Calculated properties

crystal	symmetry	system	method	remark	result
CoCuIn3	P3m1	-	r²SCAN	-	density of states within about 0.2 eV of the Fermi energy 0.369 states/eV per atom
Cr1 Mo1 N4 W2	P-3m1	under uniaxial strain of -1% in the [0001] direction	r²SCAN	doubtful: the average over energy may be far from the value at the Fermi level itself, and can even change the other way	density of states within about 0.2 eV of the Fermi energy 0.431 states/eV per atom
Ga1 Mg2 Ni3	R-3m	-	PBEsol	-	density of states within about 0.2 eV of the Fermi energy 0.472 states/eV per atom
TaTi3Si4	Pmmm	at 3 GPa	LAK	-	density of states within about 0.2 eV of the Fermi energy 0.514 states/eV per atom
C2 Cr1 Ti1	R-3m	-	LDA	-	density of states within about 0.2 eV of the Fermi energy 0.490 states/eV per atom; avg. Fermi velocity vF 2.815 10⁵ m/s
C1 S1 Tl2 V1	P-6m2	-	PBE	-	density of states within about 0.2 eV of the Fermi energy 0.552 states/eV per atom; degree of spin polarisation around EF 68.74 %; largest atomic spin magnetic moment 0.959 μB
ZrTa3C4	R-3m	-	r²SCAN	-	density of states within about 0.2 eV of the Fermi energy 0.269 states/eV per atom
Cd2 H1 P1	P-6m2	under an applied pressure of 6 GPa	LDA	-	density of states within about 0.2 eV of the Fermi energy 0.106 states/eV per atom
CoNiSi2	Pmc21	-0.8% biaxial strain in the (001) plane	PBE	-	density of states within about 0.2 eV of the Fermi energy 0.343 states/eV per atom
LaFeSi	P4/nmm	+1% uniaxial strain along [110], other dimensions held	PBE	-	density of states within about 0.2 eV of the Fermi energy 0.943 states/eV per atom; E(ε) − E(0) 1.179 meV per atom; axial stress under uniaxial loading (tensile positive) 1.877 GPa
Fe1 Te2 Zr6	P-62m	biaxial ε∥ = -1.5%, (0001) plane	PBE	-	density of states within about 0.2 eV of the Fermi energy 0.945 states/eV per atom; E(ε) − E(0) 6.769 meV per atom; average in-plane stress (σxx + σyy)/2 (tensile > 0) -3.116 GPa
SnBiSbSe4	R3m	-	WC	-	density of states within about 0.2 eV of the Fermi energy 0.356 states/eV per atom